Formula  Case  Method  Remark  Result
clean Co(0001)  reaction Ru(EtCp)2 → Ru(EtCp)* + EtCp* (Ru(EtCp)2 = bis(ethylcyclopentadienyl)ruthenium) at a full inhibitor layer of butanal (bound by butanal → C4H7O* + ½ H2; 6.1 per nm²), 1.47 nm² supercell  r²SCAN+rVV10  not checked against measurements; a structure isn't fully relaxed; a surface atom is drawn up, over an unknown barrier; the top may be a constrained point on the way into the layer  transition-state energy relative to the separated reactants 4.68 eV; transition-state energy difference between the inhibited and uninhibited surfaces (inhibited − uninhibited, each at its best site) 5.29 eV
amorphous In-Ga-Zn-O (In:Ga:Zn = 5:1:6)  Ga atom (bonded to 4 O; 3.90 Å from the defect) at interstitial H (charge +1; as a hydroxyl; nearest metals Zn at 2.5 Å, Zn at 2.6 Å, In at 2.7 Å, In at 3.0 Å and Zn at 3.3 Å)  HSE06 on r²SCAN geometries  such values missed their lab check; a learned potential made the glass; the sign means little, as η is near 1  ⁷¹Ga quadrupole coupling C_Q (eQV_zz/h) 19.4 MHz